First-principles data

Formula, Symmetry, System, Theory, Remark, Result
the reaction Cu(hfac)* + H* → Cu* + Hhfac* on Cu(111), -, "Hhfac: hexafluoroacetylacetone (enol), hfac: hexafluoroacetylacetonate", optB88-vdW//rev-vdW-DF2, this method puts whole depositions too far uphill, "energy change of the surface reaction, each species adsorbed on its own 0.69 eV"
wurtzite Zn0.67Mg0.33O with Li on 4.17% of the cation sites and compensating vacancies on 2.08% of the O sites, -, "unstressed single-domain crystal, disorder represented by a single Zn30Mg16Li2O47 quasirandom cell", r2SCAN, not checked against measurements, "e33 1.43 C m⁻²; e31 -0.60 C m⁻²; e15 -0.43 C m⁻²; effective piezoelectric stress coefficient e31,f of a clamped film -1.39 C m⁻²"
4H-SiC, P63mc, "P on Si's site next to interstitial C, 4H polytype, charge 0, Cs symmetry, atom: the defect's C, with 1 C, 1 P and 3 Si as neighbours", r2SCAN, -, largest eigenvalue of the on-site force-constant matrix (all other atoms held fixed) 65.7 eV/Å²; on-site force constant along the intermediate principal axis (all other atoms fixed) 26.3 eV/Å²; on-site force constant along the softest direction (all other atoms fixed) 6.30 eV/Å²
gas-phase dissociation Ta(allyl)Cl4 → TaCl4 + allyl, -, -, B2GP-PLYP-D3(BJ)//ωB97X-D3(BJ), not checked against measurements, ΔE_diss(0 K) 2.08 eV